DFT results

HSE06+D3 predicts that a sheet of Ti2PdS6 (P-1) (2 layers) has a computed smallest direct gap of 1.372 eV. HISS+SOC gives the (110) face of Cs₂KRhCl₆ (Fm3̄m) (7.4 Å film) a computed smallest direct gap of 4.280 eV. HISS+SOC predicts that the (100) surface of RbKBi2O4 (C2) (6.5 Å film) has a computed smallest direct gap of 3.743 eV. HSE predicts that the (010) face of LaSeO₃F (P2₁/m) (7.4 Å film) (remark: doubtful: the cells may differ in a second way, such as a distortion that only some of them made, so their differences needn't come from the stated change) has a computed smallest direct gap of 5.943 eV.